Simulation summary

Calculations on Ag3 K3 P2 (R$\bar{3}$m) with GAM yield a hole effective mass (harmonic mean over directions) of 0.740 m_0.
With PBEsol+DMFT, we obtain for B2 Ni1 Y1 (Amm2) (at 6 GPa) a highest long-lived on-site d-electron moment in the paramagnetic (PM) phase of 0.077 μ_B, a maximum equal-time d-shell moment of 1.074 μ_B and a quasiparticle mass enhancement of 1.089.
Calculations on Pt7 Ru1 (Fm$\bar{3}$m) with PET-OMAD-S (machine-learned potential) yield a lowest zone-center optical phonon frequency (negative if imaginary) of 92.59 1/cm.
Calculations on Cd4 Pb1 S3 Te2 (R3m) with rev-vdW-DF2 (remark: doubtful: it includes the strain energy of another functional's geometry) yield an E$_{f}$ of -0.46 eV/atom.
With B1WC, we obtain for Pb5 S4 Se1 (C2/m) a calculated bandgap of 0.92 eV.
Calculations on PtGeS (P213) with AM05 (remark: doubtful) yield an effective mass of electrons of 0.36 m_0.
Calculations on Cu1 Rh1 Sc1 Si2 (I$\bar{4}$m2) with r²SCAN yield a mean density of states in a window of roughly ±0.2 eV centred on E$_{F}$ of 0.598 states/eV per atom, a Drude ħω_p (rms average over x, y and z) of 4.867 eV, a basal-plane Drude plasma energy ħω_p of 4.152 eV, a free-carrier plasma energy in the c direction of 6.050 eV, a direction-averaged resistivity scaling figure of merit (ρ$_{0λ}$) of 10.68 10⁻¹⁶ Ω m² and a bulk resistivity × MFP, basal plane of 14.17 10⁻¹⁶ Ω m².
Calculations on Cu4 Mg1 Nb1 (F$\bar{4}$3m) with PET-MAD-S 1.6 (machine-learned potential) yield a Hill shear modulus of 59.43 GPa, a modulus of elasticity (Hill average) of 156.0 GPa, a single-crystal elastic constant C11 of 189.6 GPa, a single-crystal elastic constant C12 of 113.6 GPa, a single-crystal elastic constant C44 of 80.20 GPa and a Poisson's ratio (Voigt–Reuss–Hill average) of 0.313.